First-principles data

CuPtS₂ (copper platinum sulfide) [P-3m1], spin-unpolarized by r²SCAN+rVV10 -> cell volume per atom 15.9 A^3/atom
La₃PdAlS₇ (lanthanum palladium aluminum sulfide) [P6₃] by r2SCAN -> cell volume per atom 22.7 A^3/atom
Cr₃TiTe₆ (chromium titanium telluride) [P-31m] by SCAN -> cell volume per atom 25.6 A^3/atom
InRuO₃ (indium ruthenium oxide) [R3c] by r2SCAN -> formation energy -1.30 eV atom⁻¹
ScAuMgSiS₄ [R-3] by r²SCAN+rVV10 -> ρ_calc 4.48 g/cm^3, energy above the lowest-energy combination of other phases 182 meV per atom, cohesive energy (E_coh) 4.54 eV atom⁻¹, DOS(EF) 0.10 per eV per atom
MgCrC₂O₆ [C2] by r²SCAN+U+rVV10 -> maximum magnetic moment on an individual atom 3.15 μB, spontaneous magnetization 0.00 T, energetic preference for ferromagnetism over the lowest-lying alternative ordering -3 meV per magnetic atom
GeRu2O5 [P63/mmc] by r2SCAN -> cell volume per atom 11.2 A^3/atom
BaBeBF₇ [P2₁] by r2SCAN -> cell volume per atom 13.1 A^3/atom
intermetallic ZrCoPdIn [F-43m] by PBEsol -> shear modulus 50 GPa, modulus of elasticity in tension 134 GPa
NaLi₃Hf₂S₆ (sodium lithium hafnium sulfide) [C2/m], spin-unpolarized by r2SCAN -> cell volume per atom 20.3 A^3/atom
WReN2 [P63/mmc] by r2SCAN -> shear modulus 177 GPa, modulus of elasticity in tension 460 GPa
TiCu₃P₂ (titanium copper phosphide) [P2₁/m] by r²SCAN+rVV10 -> formation energy -0.41 eV atom⁻¹
CuHgO₂ (copper mercury oxide) [P2₁/c] by r²SCAN+U -> magnetic moment per atom 0.00 μ_B/atom
NaZnAl2N3 [P63/mmc] by r2SCAN -> cell volume per atom 11.4 A^3/atom
GaCr₈Ge₃C₄ [P-6m2], double counting: fixed, bands: pbesol, kelvin: 600 by PBEsol+DMFT at 600 K with a fixed double counting, paramagnetic -> DMFT gap in the paramagnetic phase 0.0 eV, DFT+DMFT mass enhancement factor 1.70, γ per formula unit (DMFT) 64.4 mJ/(mol K²), maximum persistent local magnetic moment along one axis in the paramagnetic state (DMFT) 0.77 μB, largest instantaneous local magnetic moment along one axis from DMFT 2.11 μB
Ga2Ge3Bi5 [R-3m] by r²SCAN+rVV10 -> ρ_calc 7.62 g/cm^3, energy above the lowest-energy combination of other phases 93 meV per atom, cohesive energy (E_coh) 3.00 eV atom⁻¹, DOS(EF) 0.14 per eV per atom
HfMo₂O₆ (hafnium molybdenum oxide) [P2₁/c] by r2SCAN -> magnetic moment per atom 0.00 μ_B/atom
Cs₄CuGaTe₄ (cesium copper gallium telluride) [P-42m] by r²SCAN+rVV10 -> cell volume per atom 41.2 A^3/atom
Ga7Te10 [R32] by r²SCAN+rVV10 -> magnetic moment per atom 0.00 μ_B/atom
GeRuO₄ [C2/m] by r2SCAN -> formation energy -1.42 eV atom⁻¹
manganese ferrite [R-3] by r2SCAN -> maximum magnetic moment on an individual atom 3.85 μB, spontaneous magnetization 0.00 T, energetic preference for ferromagnetism over the lowest-lying alternative ordering -413 meV per magnetic atom [experiment: MnFe2O4 (spinel, Fd-3m): ordered moment = 4.6 μB (for Mn, 4.2 K, tetrahedral A-site average, about 81% Mn, rest Fe, neutron diffraction), saturation magnetisation = 0.49 T (293 K)]
vanadium monotelluride [P6₃/mmc] by r²SCAN+rVV10 -> theoretical energy gap 0.72 eV
Ga₂SiS₅ [P2] by r²SCAN+rVV10 -> formation energy -0.78 eV atom⁻¹
Zn₂Sb₂Te₅ [R-3m] by HSEsol -> cell volume per atom 30.6 A^3/atom
CaSiO₂ [P2₁] by r2SCAN -> formation energy -2.83 eV atom⁻¹
LaCoInO₅ (lanthanum cobalt indium oxide) [P-1] by r²SCAN+U -> ρ_calc 6.81 g/cm^3, energy above the lowest-energy combination of other phases 118 meV per atom
Fe₁₆Ti₇O₃₂ (iron titanium oxide) [P-4] by r²SCAN+U -> cell volume per atom 11.3 A^3/atom
Ni2FeSbO6 [R3] by HSE06 -> cell volume per atom 10.5 A^3/atom
CoFe₄B₂P [I4/mcm] by r2SCAN -> μ0H_a (r2SCAN, self-consistent) 0.5 T, dimensionless magnetic hardness calculated self-consistently with r²SCAN 0.41, upper bound on (BH)_max from self-consistent r2SCAN 366 kJ/m³, r²SCAN-calculated μ_0M_s 1.44 T
AgNiPd3Se4 [P21] by r2SCAN -> cell volume per atom 18.2 A^3/atom
LaAg3Zn5 [P4/mmm], no spin by r2SCAN -> cell volume per atom 18.4 A^3/atom
InB (indium boride) [P-3m1] by r2SCAN -> formation energy 0.08 eV atom⁻¹